Formula  Space group  System  Functional  Surface energy [J/m²]
intermetallic La₅Al₉  R-3m, no. 166  (0001) slab  DFT-r2SCAN  0.92